Computed values

LuNi2B2C in I4/mmm, #139, iron substituting for nickel (Fe_{Ni}), with 25% iron; WC; average DOS within approximately ±0.4 eV of the Fermi level: 0.282 states/eV per atom
Ru2Co3Si5 in P4/mmm; r2SCAN+rVV10; average DOS within approximately ±0.4 eV of the Fermi level: 0.487 states/eV per atom
WMoC in I-4m2, #119; GGA-PBEsol; average DOS within approximately ±0.4 eV of the Fermi level: 0.417 states/eV per atom
HfWO4 in Cmmm, #65, vanadium substituting for tungsten, 1 of 4 replaced; GGA-PBE; average DOS within approximately ±0.4 eV of the Fermi level: 0.659 states/eV per atom
ZrVSi4 in F222, #22; GGA-PBEsol; average DOS within approximately ±0.4 eV of the Fermi level: 0.326 states/eV per atom
rutile CrO2, scandium substituting for chromium (Sc_{Cr}), 1 of 8 replaced; LDA; average DOS within approximately ±0.4 eV of the Fermi level: 0.367 states/eV per atom; spin polarisation of the electronic states near the Fermi level: 98.54 %; total spin moment per cell: 13 μB; highest spin moment of any atom: 2.225 μB
HfZrSe2Te2 in P2/m, #10; r²SCAN; average DOS within approximately ±0.4 eV of the Fermi level: 0.185 states/eV per atom
FeCoNi in P3m1, Zn substituting for Co, 25% Zn; r²SCAN; average DOS within approximately ±0.4 eV of the Fermi level: 0.782 states/eV per atom; spin polarisation of the electronic states near the Fermi level: -62.54 %; total spin moment per cell: 18.9 μB; highest spin moment of any atom: 2.790 μB
LiAg3 in P63/mmc, neutral Ag interstitial, under +3% of biaxial strain in the (0001) plane, 24-atom cell; r²SCAN (remark: doubtful); average DOS within approximately ±0.4 eV of the Fermi level: 0.231 states/eV per atom
Ta4Nb2N3 in Cm, #8; GGA-PBEsol; average DOS within approximately ±0.4 eV of the Fermi level: 0.379 states/eV per atom
GeSi3C6 in Cm, #8, gallium substituting for silicon (Ga_{Si}) (site 3 of 3), with 8.33% gallium; vdW-DF2; average DOS within approximately ±0.4 eV of the Fermi level: 0.144 states/eV per atom
PtSSe in C2/m, Sb substituting for Pt (next to 2 S and 4 Se), 25% Sb; PBE+D3(BJ) (remark: doubtful); average DOS within approximately ±0.4 eV of the Fermi level: 0.303 states/eV per atom
MoN in P6_3/mmc, #194; PBEsol+U; average DOS within approximately ±0.4 eV of the Fermi level: 0.367 states/eV per atom
InGaPSb in R3m, #160, zinc substituting for gallium (Zn_{Ga}), 1 of 7 replaced; GGA-PBE; average DOS within approximately ±0.4 eV of the Fermi level: 0.155 states/eV per atom
HfZrC in Pmn2_1, #31, tantalum substituting for hafnium (Ta_{Hf}), 1 of 8 replaced; GGA-PBE; average DOS within approximately ±0.4 eV of the Fermi level: 0.594 states/eV per atom
VTaC2 in P4/mmm, #123, tungsten substituting for vanadium (W_{V}), with 25% tungsten; MS2; average DOS within approximately ±0.4 eV of the Fermi level: 0.470 states/eV per atom
MgLaAuAl in F-43m, neutral La-on-Al antisite, 32-atom cell; optB88-vdW; average DOS within approximately ±0.4 eV of the Fermi level: 0.528 states/eV per atom
SiC in Pmm2, #25, gallium substituting for carbon (Ga_{C}) (next to 4 C), +2.4% biaxial strain in the (010) plane, 1/16 doping; TPSS; average DOS within approximately ±0.4 eV of the Fermi level: 0.100 states/eV per atom
Ge3Si2C in Cm, As substituting for Ge (next to 1 C), 1 in 18; optB86b-vdW; average DOS within approximately ±0.4 eV of the Fermi level: 0.124 states/eV per atom
Cr3Si in Pm-3n, Nb substituting for Cr, 4.17% Nb; GGA-PBEsol; average DOS within approximately ±0.4 eV of the Fermi level: 0.668 states/eV per atom
C15 RbBi2; revTPSS (remark: doubtful); average DOS within approximately ±0.4 eV of the Fermi level: 0.559 states/eV per atom
WReS2Se2 in Pm, #6; PBE+D3(BJ); average DOS within approximately ±0.4 eV of the Fermi level: 0.393 states/eV per atom
AgPb in Pm-3m, #221, neutral interstitial carbon atom (C_{i}), 32 atoms per supercell; GGA-PBE; average DOS within approximately ±0.4 eV of the Fermi level: 0.410 states/eV per atom
Ti2HfCN2 in P-3m1; SCAN; average DOS within approximately ±0.4 eV of the Fermi level: 0.305 states/eV per atom
TiTaSi4 in P2_1/m, #11; LDA; average DOS within approximately ±0.4 eV of the Fermi level: 0.409 states/eV per atom
rutile VO2 in P4_2/mnm, #136; r²SCAN; average DOS within approximately ±0.4 eV of the Fermi level: 0.465 states/eV per atom; spin polarisation of the electronic states near the Fermi level: 99.50 %; highest spin moment of any atom: 1.119 μB
Ta3Nb2VN6 in P31m; AM05; average DOS within approximately ±0.4 eV of the Fermi level: 0.164 states/eV per atom
LaRu2P2 in I4/mmm, #139; AM05; average DOS within approximately ±0.4 eV of the Fermi level: 0.507 states/eV per atom
MgCu5S6 in Cm, #8; GGA-PBE; average DOS within approximately ±0.4 eV of the Fermi level: 0.756 states/eV per atom
Ti3Nb3Al2C4 in P3m1, #156, mercury substituting for aluminum (Hg_{Al}) (next to 6 Al and 6 Nb), with 25% mercury; GGA-PBEsol; average DOS within approximately ±0.4 eV of the Fermi level: 0.367 states/eV per atom
CoAgCu2 in Pmm2, #25, neutral cobalt-on-copper antisite defect (Co_{Cu}) (site 1 of 2), 32 atoms per supercell; GGA-PBEsol; average DOS within approximately ±0.4 eV of the Fermi level: 0.866 states/eV per atom; spin polarisation of the electronic states near the Fermi level: -62.17 %; total spin moment per cell: 14.34 μB; highest spin moment of any atom: 1.694 μB
WMoCuAl5 in P4/mmm, #123, neutral copper vacancy defect (Vac_{Cu}), 32 atoms per supercell; GGA-PBEsol; average DOS within approximately ±0.4 eV of the Fermi level: 0.191 states/eV per atom